Calculated properties

MgIn3 in I4/mmm by PBE => energy of formation -0.04 eV/atom
Zr4Ti3Cu6 in R-3m, rhombohedral by r²SCAN => net moment 0.00 μB/atom
YPtAs in F-43m, cubic by r²SCAN => density 9.15 g/cm³, cohesive energy 5.49 eV/atom, states at Fermi level 0.01 per eV per atom
La2ZrS5 in Pbam, orthorhombic by r²SCAN => density 4.78 g/cm³, energy above competing phases 38 meV/atom, cohesive energy 5.80 eV/atom; vs experiment: La2ZrS5 (Pnma): density = 5.065 g/cm³ (X-ray)
Re6BC2 in P63/mmc, hexagonal by r²SCAN => shear modulus 256 GPa, Young's modulus 636 GPa
Y13Rh4Bi9Te4 in R3, rhombohedral by r²SCAN => net moment 0.00 μB/atom
NaTlPbO2 in C2/m, monoclinic by r2SCAN+rVV10 => bulk modulus 36 GPa
BaAu5 in P6/mmm, hexagonal by r²SCAN => net moment 0.00 μB/atom
NiHf2Te2 in P63/mmc, hexagonal by r2SCAN+rVV10 => net moment 0.16 μB/atom
TiNbSi in I4/mmm, tetragonal by r²SCAN => largest atomic moment 0.37 μB, magnetisation 0.12 T, size of the spin polarisation at Fermi level 30 %, lead of parallel spins over the best other order -0.1 meV per magnetic atom
LiSrP in P63/mmc, hexagonal by G0W0 with the Wannier-Mott model (from r2SCAN) => energy of the lowest direct exciton by G0W0 and the Bethe-Salpeter equation 2.55 eV
KCaAs in P4/nmm by HSEsol => calculated band gap 2.08 eV
FePtOsO6 in P312 by r2SCAN+U => net moment 0.22 μB/atom
LiFeF5 in C2/c by r2SCAN+U => spin polarisation of a current along its best direction 0.0 %, largest altermagnetic splitting 0.00 eV, mean altermagnetic splitting 0.000 eV, lead of the best altermagnetic order over the best other -0.3 meV per magnetic atom
K2LiCuTe2 in P-4m2 by r2SCAN+rVV10 => density 4.05 g/cm³, energy above competing phases 34 meV/atom, cohesive energy 3.04 eV/atom
Ta3VMo2Os2 in R3m, rhombohedral by r²SCAN => energy of formation -0.40 eV/atom